Simulation summary

According to optB88-vdW, VPd3 [Pm-3m] has a net spin moment of 0.32 μ_B/atom. At the DFT-LDA level, cubic Sc3FeO [Pm-3m, cubic] shows a net spin moment of 0.23 μ_B/atom.